Computed values

Formula & Symmetry & Functional & Bulk modulus K [GPa] \\
\hline
Sc3UN4 & Cmmm & r²SCAN & 199 \\